Y$_{2}$Pt$_{2}$O$_{7}$ in Fd$\bar{3}$m, No. 227, p-type carriers; r²SCAN+SOC (remark: The holes are so heavy that they may hop rather than move in bands, which the calculation assumes); Seebeck coefficient at 300 K (doping 1e+18 per cm³): 773 μV/K; Seebeck coefficient at 300 K (doping 1e+19 per cm³): 575 μV/K; Seebeck coefficient at 300 K (doping 1e+20 per cm³): 377 μV/K; Seebeck coefficient at 300 K (doping 1e+21 per cm³): 187 μV/K